First-principles data

Calculations on trigonal TiTaNbC3 in No. 156 with r²SCAN yield a density of states within about 0.4 eV of the Fermi level of 0.314 states/eV per atom.

Calculations on a N_O center (6-fold site) in tetragonal Sr2HfRuO6 in No. 87 (16.7% N doping) with PBE yield a density of states within about 0.4 eV of the Fermi level of 0.349 states/eV per atom, a spin polarisation near the Fermi level of 10.21 %, a net spin moment of the cell of 2.074 μB and a largest spin moment on one atom of 1.186 μB.

Calculations on a W_Nb center in cubic Ta3NbC4 in No. 221 (1 of 4 replaced) with optB88-vdW yield a density of states within about 0.4 eV of the Fermi level of 0.335 states/eV per atom.

With PBE, we obtain for a S_N center in trigonal HfZrCN in No. 156 (1 of 9 replaced) a density of states within about 0.4 eV of the Fermi level of 0.309 states/eV per atom.